Computed values

PBEsol gives GaAlO₃ (R32, #155) a lattice constant a of 4.893 Å, a lattice constant c of 26.48 Å, a density of 5.252 g/cm³, a mean distance to the nearest neighbour of 1.888 Å, a shortest distance from O to its first shell of neighbours of 1.866 Å and a longest distance from O to its first shell of neighbours of 2.071 Å. PET-OMAD-S (machine-learned potential) predicts that Ni5Ge3 (C2/c) (+2% uniaxial strain along [001]) has an energy relative to the unstrained cell of 2.160 meV/atom and a uniaxial stress, positive in tension of 2.964 GPa. PBEsol predicts that VNbSiN (R3m, #160) has a volume of 12.4 Å³ per atom. PBEsol predicts that A15 V₃Al (ferromagnetic) has a density of states within about 0.2 eV of the Fermi level of 1.953 states/eV per atom, a largest spin moment on one atom of 0.000 μB and a spin polarisation near the Fermi level of -1.57 %.